{"compound": "ilmenite-type zinc metasilicate(0001) slab", "space_group": "#148", "method": "r²SCAN", "EA (semi-local DFT) [eV]": 1.46, "semi-local DFT ionization potential (IP) [eV]": 6.16}
{"compound": "Zr₅Pb₃(101̄0) slab", "space_group": "#193", "method": "r²SCAN+rVV10", "surface energy σ [J/m^2]": 1.59}